PBEsol predicts that ordered Sc0.4Ga0.2Al0.4N (No. 166) (remark: without LO-TO splitting) has a highest zone-center phonon of 738 cm-1. LDA predicts that ordered GeZr0.5Ti0.5O3 (No. 107) (remark: without LO-TO splitting) has a highest zone-center phonon of 856 cm-1.